Computed values

compound  space group  case  measured  theory  remark  result
V2Mo  I4/mmm  (110) surface, 6.4 Å film  -  HSE06  -  calculated band gap 0.00 eV
Ba2GeO2Te2  No. 11  (1 1 0) facet, film 9.3 angstroms in thickness  -  HSE12s  -  calculated band gap 1.67 eV
ordered ZrSe1.5Te0.5  No. 9  two-dimensional structure, 1L  -  LDA  -  ionization energy 5.43 eV
ordered In0.2Ga0.2Al0.6N  No. 8  neutral N-site vacancy (VN) (next to 2 Al and 2 Ga), supercell size: 30 atoms  -  PBEsol  doubtful  net spin moment of the cell 0.476 μB; largest spin moment on one atom 0.025 μB
alpha-sodium metathioantimonite  -  (0 0 1) facet, film 5.7 angstroms in thickness  -  LDA  doubtful: it includes the strain energy of another functional's geometry  surface energy 0.29 J/m²
Y2SbTe  P4/mmm  (110) surface, 12.2 Å film  -  HSE06  doubtful: it includes the strain energy of another functional's geometry  surface energy 0.46 J/m²
AlAg2Sc2  No. 65  -  -  PET-OMat-S (machine-learned potential)  -  formation energy -0.31 eV per atom
Y3FeAg  -  (010) film, about 8 Å thick (on the ordered crystal's own axes), with Au for the outermost Ag  -  PBEsol  -  mean distance to the nearest neighbour 2.569 Å; height between the outermost atoms 5.890 Å; distance from a replaced site to the nearest atom of the rest of the film 2.914 Å
SnGeSi10  No. 156  Al-for-Si substitution (AlSi) (site 9 of 10), substituted fraction x = 1/40  -  HSE06  doubtful  substitution energy 0.48 eV
YPd3Al2  P63/mmc  neutral C interstitial, 36-atom cell, from the pure elements  -  HSE06  doubtful: it includes the strain energy of another functional's geometry  formation energy 1.92 eV
Zn2MgS3  No. 31  -  -  r2SCAN  -  lattice constant a 3.869 Å; lattice constant b 11.67 Å; lattice constant c 5.465 Å
SbAs3Ag4Se8  No. 166  -  -  LDA  -  density of states within about 0.4 eV of the Fermi level 0.191 states/eV per atom
HfNi6Ge4  No. 187  Fe-for-Ni substitution (FeNi) (11-fold site), substituted fraction x = 1/18  -  r2SCAN  -  lattice constant a 6.746 Å; lattice constant c 3.616 Å; mean distance from the doped site to its 11 nearest neighbours 2.577 Å; change in volume per atom -0.160 %
Al2Mn2YC  No. 123  Si-for-C substitution (SiC), substituted fraction x = 1/4  -  PBEsol+DMFT  -  largest lasting moment of a d shell in the paramagnet 1.636 μB; largest instantaneous moment of a d shell 2.423 μB
Pt3Co8  No. 12  -  -  r²SCAN+rVV10  -  magnetic moment 1.50 μB per atom
Ga3NP2  Imm2  neutral Ga vacancy (next to 1 N), 30-atom cell  -  r2SCAN  -  net spin moment of the cell 1 μB; largest spin moment on one atom 0.254 μB
Sc5CuS8  F-43m  -  -  PBEsol  -  hole mass (harmonic mean over directions) 0.967 m_e
TaMo3W2Al2  I4mm  -  -  PBEsol  -  volume 15.6 Å³ per atom
Rh5HfY4  No. 123  (1 1 0) facet, film 4.7 angstroms in thickness  -  MACE-MPA-0 (machine-learned potential)  -  surface energy 1.08 J/m²
ordered W0.5Mo0.5STe  No. 6  two-dimensional structure, 3L  -  TM  doubtful: the gap is so narrow that the bands may be crossed or inverted  calculated band gap 0.05 eV
barium vanadium trisulfide (BaVS3)  -  (110) slab, t ≈ 11 Å, outermost S atoms replaced with O  -  r2SCAN  doubtful  ionization energy 3.42 eV
TiCoNi2Al2  -  (010) film, about 12 Å thick (on the ordered crystal's own axes), with Ge for the outermost Al  -  LDA  -  work function 5.00 eV
ordered In0.25Ga0.75P0.75As0.25  No. 8  neutral P on the Ga site (PGa) (site 1 of 4), 32-atom cell, μi = μi(pure element)  -  LDA  doubtful: it includes the strain energy of another functional's geometry  formation energy 2.55 eV
A15 niobium-three-tin  No. 223  Na-for-Sn substitution (NaSn), with 25% sodium  -  r2SCAN  -  density of states within about 0.4 eV of the Fermi level 1.125 states/eV per atom
WMoGe4  P4/mmm  (110) surface, 4.7 Å film  -  PBEsol  -  density of states within about 0.2 eV of the Fermi level 0.717 states/eV per atom
SnMo2S6  No. 156  neutral Sn on the S site (SnS) (site 4 of 6), 36-atom cell, μi = μi(pure element)  -  revTPSS  doubtful: it includes the strain energy of another functional's geometry  formation energy 2.53 eV
SnZnTl2Se4  No. 121  Cd-for-Zn substitution (CdZn), substituted fraction x = 1/4  -  r2SCAN  -  substitution energy 0.07 eV
ordered Zr2.5Ti0.5TaN  No. 139  -  -  HSE06  -  calculated band gap 0.00 eV
InAgMgSe3  No. 8  -  -  HSE06  -  volume 27.6 Å³ per atom
SrGeN2  No. 14  (0 0 1) facet, film 10.5 angstroms in thickness  -  PET-MAD-S 1.6 (machine-learned potential)  -  surface energy 1.30 J/m²
GePTe3  No. 11  -  -  revTPSS  -  density of states within about 0.4 eV of the Fermi level 0.449 states/eV per atom
pilsenite (Bi4Te3)  No. 166  -  a = 4.43, c = 41.87 Å (laitakarite type), density 8.45 g/cm³ (pilsenite)  PBEsol  -  lattice constant a 4.441 Å; lattice constant c 41.47 Å; density 8.572 g/cm³; mean distance to the nearest neighbour 3.094 Å; shortest distance between two atoms 3.055 Å